Simulation summary

| crystal | space group | case | functional | remark | result | observed |
|---|---|---|---|---|---|---|
| palladium cadmium oxide (Pd4CdO8) | R-3m | - | DFT (LDA) | doubtful: it includes the strain energy of another functional's geometry | formation energy -0.7 eV per atom | - |
| C6H3I3 | P212121 | under an applied pressure of 4.5 GPa | HSE06+D3 | without LO-TO splitting | highest zone-center phonon 3219 cm⁻¹ | - |
| scandium titanium oxide (Sc2TiO5) | Cmcm | - | DFT-r2SCAN | - | calculated smallest direct gap 3.718 eV | - |
| ZnGeAs2 | Aem2 | - | DFT-r2SCAN | - | density 5.273 g/cm³; mean distance to the nearest neighbour 2.422 Å; lattice constant a 8.022 Å; lattice constant b 8.032 Å; lattice constant c 11.26 Å | ZnGeAs2 (chalcopyrite, I-42d): density 5.32 g/cm³ |
| tantalum iridium phosphide (Ta4Ir5P5) | I-4 | under an applied pressure of 4 GPa | DFT-HSE06 | - | change in volume -1.918 % | - |
| Ir-Fe compound IrFe5 | C2/m | - | PET-OMat-S (machine-learned potential) | - | formation energy 0.0 eV per atom | - |
| La2TaNbO8 | P-1 | - | DFT-HSE06 | - | calculated smallest direct gap 5.224 eV | - |
| InAlPAs | P3m1 | - | DFT-PBEsol | - | bulk modulus 69 GPa | - |
| SnGeSi2O8 | P3 | - | DFT-PBEsol | - | electron effective mass 0.64 electron masses | - |
| ZnPtO3 | Cmmm | - | r2SCAN-L | - | hole mass (harmonic mean over directions) 1.439 m_e; median energy of the optical transitions 4.742 eV | - |
| Ta3W3Ru2 | Immm | - | DFT-r2SCAN | - | formation energy 0.0 eV per atom | - |
| Fe-Pt-Zn compound FePt4Zn | P4/mmm | - | SOGGA11 | - | magnetic moment 0.6 μB per atom | - |
| Ti3GeO | Pm-3m | - | DFT-r2SCAN | - | density 5.621 g/cm³; mean distance to the nearest neighbour 2.216 Å; lattice constant a 4.094 Å; mean distance from the Ge site to its 12 nearest neighbours 2.895 Å | - |
| nickel vanadium oxide (NiVO4) | C2/m | - | DFT-r2SCAN | - | density of states within about 0.4 eV of the Fermi level 0.195 states/eV per atom; spin polarisation near the Fermi level 93.89 %; largest spin moment on one atom 0.920 μB | - |
| mercury iodide (HgI) | I4/mmm | - | rev-vdW-DF2 | - | calculated smallest direct gap 1.624 eV | - |
| MnAu4Cd3 | I4/mmm | on the lattice of MnAu4Zn3 | DFT-PBEsol | - | magnetic moment 0.5 μB per atom | - |
| magnesium lead sulfide (MgPb3S4) | C2/m | - | DFT-PBEsol | - | formation energy -0.7 eV per atom | - |
| Mo-Al-Ir compound Mo12Al3Ir | Fm-3 | - | SevenNet-0 (machine-learned potential) | without LO-TO splitting | highest zone-center phonon 295 cm⁻¹ | - |
| CsRbNaYCl6 | F-43m | - | DFT-PBEsol | without LO-TO splitting | highest zone-center phonon 290 cm⁻¹ | - |
| Mg2Hf2Nb | I4/mmm | - | v2-sregTM | - | density of states within about 0.2 eV of the Fermi level 0.678 states/eV per atom | - |
| Zr2MnIr2NiAl2 | P-4m2 | - | DFT-r2SCAN | - | volume 15 Å³ per atom | - |
| Rb2Na2Pb4SbAs3 | Cm | - | DFT-PBEsol | - | calculated smallest direct gap 0.574 eV | - |
| Nb-Ag compound NbAg7 | Fm-3m | - | HISS | without LO-TO splitting | highest zone-center phonon 177 cm⁻¹ | - |
| Pt-Au compound PtAu | Pm-3m | - | TPSS | - | density of states within about 0.2 eV of the Fermi level 0.781 states/eV per atom; mean Fermi velocity 4.342 10⁵ m/s | - |